First-principles data

Task: estimate the SG4 result for La3Ga4 [Immm].
Answer: formation energy -0.7 eV per atom

Q: What does DFT (r2SCAN) give for MnRhNiAl [F-43m] (remark: doubtful: it includes the strain energy of another functional's geometry)?
A: The formation energy is -0.7 eV per atom.

Task: estimate the DFT (PBEsol) result for NbCrTe5 [P2_1/m].
Answer: formation energy -0.3 eV per atom

Task: estimate the r2SCAN+SOC result for Cd6SSe4Te [C2] (remark: doubtful: it includes the strain energy of another functional's geometry).
Answer: formation energy -0.7 eV per atom

Q: What does MACE-MPA-0 (machine-learned potential) give for ZrNb3C3 [R3m]?
A: The formation energy is -0.6 eV per atom.

Task: estimate the SevenNet-0+D3(BJ) (machine-learned potential) result for a sheet of Sn2PtS6 [C2/m] (1 layer).
Answer: formation energy -0.4 eV per atom

Task: estimate the rVV10 result for In2TeS [R3m].
Answer: formation energy -0.4 eV per atom

Task: estimate the PET-OMat-S (machine-learned potential) result for HfCo2Al5 [I4/mmm].
Answer: formation energy -0.5 eV per atom